Task: estimate the GGA-PBEsol result for tetragonal Sr2SiO4 (strontium orthosilicate) in No. 139.
Answer: hole mass (harmonic mean over directions) 1.145 m_e, shear modulus (Hill average) 84.59 GPa, Young's modulus (Hill average) 211.1 GPa, elastic constant C11 230.4 GPa and elastic constant C12 93.64 GPa

Q: What does r²SCAN+D3(BJ)-ATM give for Zn2SiGeN4 in Pc?
A: The hole mass (harmonic mean over directions) is 1.082 m_e.

Q: What does rVV10 give for HfSn2S2Se4 in P3m1 (remark: doubtful: two programs disagree under rVV10)?
A: The hole mass (harmonic mean over directions) is 0.877 m_e.

Q: What does GGA-PBEsol give for tetragonal ordered HfSn0.5Si0.5O4 in No. 119 (remark: doubtful)?
A: The hole mass (harmonic mean over directions) is 3.817 m_e.

Q: What does optPBE-vdW give for monoclinic CaAs2O6 in No. 12?
A: The hole mass (harmonic mean over directions) is 2.183 m_e, the shear modulus (Hill average) is 25.83 GPa, the Young's modulus (Hill average) is 64.21 GPa, the Poisson's ratio (Hill average) is 0.243 and the longitudinal speed of sound in a polycrystal is 4.647 km/s.

Q: What does LAK give for filled β-cristobalite-type CsTaN2 (remark: doubtful)?
A: The hole mass (harmonic mean over directions) is 0.548 m_e.

Task: estimate the revTPSS result for tetragonal ordered Li0.5Na0.5GaS2 in No. 82.
Answer: hole mass (harmonic mean over directions) 0.710 m_e

Task: estimate the r²SCAN result for SrSc2O4 in P21/m (remark: doubtful).
Answer: hole mass (harmonic mean over directions) 1.103 m_e

Q: What does DFT-LDA give for tetragonal LiCaSb in No. 129?
A: The hole mass (harmonic mean over directions) is 0.266 m_e.

Task: estimate the r²SCAN+SOC result for rhombohedral InB4NP4 in No. 160.
Answer: hole mass (harmonic mean over directions) 0.423 m_e

Q: What does GGA-PBEsol give for monoclinic KBO2 (potassium metaborate) in No. 12 (remark: doubtful)?
A: The hole mass (harmonic mean over directions) is 2.992 m_e.

Task: estimate the DFT-LDA result for Ca2ScTaO6 in Fm-3m (remark: doubtful).
Answer: hole mass (harmonic mean over directions) 1.223 m_e

Q: What does DFT-LDA give for orthorhombic PbZn3Se3Te in No. 25 (remark: doubtful)?
A: The hole mass (harmonic mean over directions) is 0.243 m_e.

Task: estimate the GGA-PBEsol result for YScBi2O8 in P2 (remark: doubtful).
Answer: hole mass (harmonic mean over directions) 2.649 m_e

Task: estimate the PBEsol+D3(BJ) result for Al2Ga2TeSSe4 in Pm.
Answer: hole mass (harmonic mean over directions) 0.518 m_e and energy of mixing from AlGaSSe2 and AlGaTeSe2 in the R3m structure 11.03 meV/atom

Q: What does GGA-PBEsol give for NaAlS2 in I-4m2?
A: The hole mass (harmonic mean over directions) is 0.949 m_e, the elastic constant C11 is 126.0 GPa, the elastic constant C12 is 1.92 GPa, the elastic constant C13 is 17.89 GPa and the elastic constant C33 is 89.42 GPa.

Q: What does TM give for rhombohedral Pb4SnSe2Te3 in No. 160?
A: The hole mass (harmonic mean over directions) is 0.169 m_e.

Task: estimate the DFT-LDA result for Cd2TeSe in P-4m2.
Answer: hole mass (harmonic mean over directions) 0.106 m_e, shear modulus (Hill average) 15.31 GPa, Young's modulus (Hill average) 41.80 GPa, highest zone-centre vibration of the computed cell 181.5 cm⁻¹, energy of mixing from CdTe and CdSe in the F-43m structure 14.25 meV/atom and Poisson's ratio (Hill average) 0.365

Q: What does LAK give for cubic MgNbOsGa in No. 216?
A: The hole mass (harmonic mean over directions) is 0.459 m_e.

Q: What does r²SCAN+rVV10 give for TiGe2O6 in P-31m?
A: The hole mass (harmonic mean over directions) is 1.055 m_e.

Task: estimate the GGA-PBEsol result for rhombohedral ordered In0.8Ga0.2N in No. 166 (remark: doubtful: the gap is so narrow that the bands may be inverted).
Answer: hole mass (harmonic mean over directions) 0.603 m_e

Task: estimate the DFT-LDA result for Pb7S2Se2Te3 in R-3m (remark: doubtful).
Answer: hole mass (harmonic mean over directions) 0.130 m_e

Q: What does GGA-PBEsol give for CsKS in P4/nmm?
A: The hole mass (harmonic mean over directions) is 1.620 m_e, the shear modulus (Hill average) is 7.68 GPa, the Young's modulus (Hill average) is 20.20 GPa, the elastic constant C11 is 30.52 GPa and the elastic constant C12 is 6.58 GPa.

Q: What does GGA-PBEsol give for orthorhombic Rb3InI4 in No. 65 (remark: doubtful)?
A: The hole mass (harmonic mean over directions) is 3.818 m_e.